First-principles data

* gaseous Ir(acac)(C4H6), name: (acetylacetonato)(butadiene)iridium: ωB97M-V//ωB97X-D3(BJ) Ir 5d share of the orbital emptied by vertical ionization 85 %, Ir 6s share of the orbital emptied by vertical ionization 9 %, root-mean-square radius of the orbital emptied by vertical ionization 1.2 Å
* the reaction Mo(NH2)Cl4* → Mo(HCl)(NH)Cl3* on Mo/N-terminated β-Mo2N(001): harmonic transition-state theory on r²SCAN+rVV10//rev-vdW-DF2 (remark: the same calculation in rev-vdW-DF2 missed its lab check on barriers; may include the slab's own magnetism) log10 of the forward rate constant in s⁻¹ (200 °C) -5.7, log10 of the forward rate constant in s⁻¹ (300 °C) -2.3, log10 of the forward rate constant in s⁻¹ (400 °C) 0.0
* β-Si3N4 (0001) facet functionalized with NH2 at 6.0/nm² and NH at 6.0/nm², N atom (in ClH7HfN3Si; bonded to 2 H, Si and Hf) of the adsorbed product of the step Hf-N-H* + SiH2Cl2 → Hf-N-SiH2Cl* + HCl (earlier: HfCl4 binds at N-H and loses Cl as HCl, then NH3 replaces the grafted group's Cl with NH2, releasing HCl (three times)), θ = 0.67 nm⁻²: r²SCAN on r²SCAN+rVV10 geometries (remark: the product may have lower forms) Bader charge of N (ground state) -1.49 e, Bader charge of N (with the core hole, counting its charge) -1.35 e, adsorbate's gain of Bader electrons with the core hole (which overstates the charge transfer) 0.18
* bare (0001) face of ruthenium, reaction Hf(OtBu)4 → Hf(OtBu)3* + OtBu* (Hf(OtBu)4 = tetrakis(tert-butoxo)hafnium) at a full inhibitor layer of bis(dimethylamino)dimethylsilane (bound by SiMe2(NMe2)2 → SiC6H17N2* + ½ H2; 1.9 per nm²), less one molecule per cell,, lateral cell area: 1.57 nm²: r²SCAN+rVV10 (remark: not checked against measurements; a product has no bond to the surface, and might desorb) reaction energy (from the separated reactants to the adsorbed products) 0.65 eV
* gaseous Ti(C5Me5)H(OMe)2: PBE0-D3(BJ) dipole moment 2.50 D, HOMO energy -6.27 eV, calculated HOMO-LUMO gap 5.62 eV, zero-point energy 822.8 kJ/mol, standard entropy at 298 K 619 J/(mol K), harmonic wavenumber of the strongest infrared band 1214 cm-1
* uncharged 180° domain wall in an NbOI2-type monolayer of NbOI2, at +2% strain along the metal-oxygen chain axis with the other axis held, started within a pair of chains, two walls per 2 cells: DFT (LDA) (remark: not checked against measurements; the wall may be at a saddle, and functionals differ widely) wall energy (negative if stripes are preferred) 0.43 meV/Å, peak polar displacement between the walls as a share of the uniform layer's 0.97
* the reaction cyclo[C(CH2CH3)CH2CH2CH2CH]* → cyclo[C(CH2CH3)CH2CH2CHCH]* + H* on Si-terminated IrSi(011) (axes b < a < c): rev-vdW-DF2 (remark: not checked against measurements) reaction energy (each species adsorbed separately) -0.28 eV
* InGaZnO4 (P2/m, No. 10), Sn_Ga-F_i, Ga and Zn ordered in rows, charge 0, atom: O with 1 Ga at 1.91 Å, 2 Zn at 2.04 to 2.05 Å and 1 Sn at 2.14 Å, 2.1 Å from the defect: r²SCAN ΔSCF (remark: such values missed their lab check) core-level O 1s binding-energy shift (relative to the same site in the perfect crystal) 0.41 eV, core-level O 1s binding-energy shift (relative to the mean over O's sites in the perfect crystal) 0.48 eV, initial-state part of the O 1s shift (relative to the same site in the perfect crystal) 0.47 eV, final-state (screening) part of the O 1s shift (relative to the same site in the perfect crystal) -0.06 eV
* amorphous HfO2 with 6.7 OH groups/nm², Cl atom (bonded to Zr; accepting 2 H bonds from O) of intact adsorbed ZrCl4, θ = 0.84 nm⁻²: HSE06 ΔSCF on r²SCAN+rVV10 geometries (remark: not checked against measurements; one small patch, and a learned potential made the glass; a bond of the surface opens) core-level Cl 2p3/2 binding-energy shift (relative to Cl bonded to Zr in gaseous ZrCl4) -2.57 eV
* amorphous multicomponent oxide with In, Ga and Zn cations in a mole ratio of 1:1:4, O atom (bonded to 1 Ga and 3 Zn; 3.31 Å from the defect) at an O vacancy (charge +2; the missing O was bonded to 1 In and 3 Zn; nearest metals Zn at 2.4 Å, Zn at 2.4 Å, Zn at 2.4 Å, In at 2.6 Å and Zn at 3.1 Å): HSE06 on r²SCAN geometries (remark: such values missed their lab check; a learned potential made the glass; includes a lasting rearrangement of the glass; the sign means little, as η is near 1) quadrupole coupling C_Q of ¹⁷O -1.47 MHz
* α-cristobalite SiO2(101) slab bearing 4.9 single silanols (≡Si-OH) per square nanometer of surface, band of the bend of OH bonded to Si (mixed with the motion of the slab's own bonds; Si-O stretch of OH bonded to Si; 2 modes per cell) at the reacting site before the step O-H* + Ru(EtCp)(dmpd) → O-Ru(EtCp)* + Hdmpd (dmpd = 2,4-dimethylpentadienyl), lateral cell size 1.6 nm²: DFT (PBEsol) (remark: not checked against measurements; rough, from few k-points) infrared intensity (per cell, summed over both in-plane directions) 110 km/mol
* reaction of Si(OSiH3)(OH)2–OSiH3 (model compound for SiO2) with H3PO4 and the H3O⁺ ion that cleaves the Si–O linkage in water, 3 additional explicit water molecules, 1 M preassociated etchant, associative pathway: ωB97M-V/SMD//B3LYP-D4 (remark: this method missed its lab check) gas-phase electronic part of the Gibbs energy barrier at 25 °C -11.6 kJ/mol, continuum solvation part of the Gibbs energy barrier at 25 °C 0.1 kJ/mol, zero-point part of the Gibbs energy barrier at 25 °C 9.8 kJ/mol, thermal enthalpy part of the Gibbs energy barrier at 25 °C -6.6 kJ/mol, entropic (-TΔS) part of the Gibbs energy barrier at 25 °C 73.4 kJ/mol